DFT results

W2SSeTe2 (space group P3m1); HSE; computed largest energy gap near the Fermi level 0.930 eV; computed E_LUMO − E_HOMO 0.930 eV
Ta4C3 (space group R3m); LDA; electronic DOS in a window of about ±0.4 eV centered on the Fermi energy 0.319 states/eV per atom
Ga2NP (space group R3m), N(P)^×, 28-atom host supercell, chemical potentials taken from the elemental phases; GGA-PBEsol; formation energy E_f -0.71 eV
CoFeB2 (100) (space group Pmn2_1), 7.5 Å thick film; GGA-PBE; work function 4.98 eV
WSSe (space group Imm2), sheet, 1 layer; rev-vdW-DF2; cleavage energy E_cl 0.40 J/m2
zinc-blende copper iodide, Br(I), sublattice concentration 1/16; r²SCAN; lattice parameter a 5.998 angstrom; mean dopant–neighbour distance over the 4 closest atoms 2.510 angstrom; relative change in mean atomic volume -1.004 %
vanadium(III) oxide chloride (VOCl) (space group Pmmn), nanosheet, N = 2 layers; LDA; magnetic moment 0.67 μ_B/atom
ZnCd2MgTe4 (space group I-4); PBEsol+U; computed E_gap 1.26 eV
chalcopyrite copper indium sulfide, Te(S), sublattice concentration 1/16; PBE+D3 (remark: doubtful: it includes the strain energy of another functional's geometry); energy of substitution 0.83 eV
RbCs (010) (space group P2_1/m), 21.0 Å thick film; GGA-PBE; work function 2.18 eV
NiPtFe (11-20) (space group P3m1), 5.3 Å thick film; GGA-PBE; ⟨d_NN⟩ 2.450 angstrom; slab thickness between the outermost nuclei 4.049 angstrom; smallest interatomic separation 2.381 angstrom
InAlSc2Si4O14 (space group C2); r²SCAN; mean bond length at the In site for 6-fold coordination 2.146 angstrom; mean bond length at the Al site for 6-fold coordination 1.953 angstrom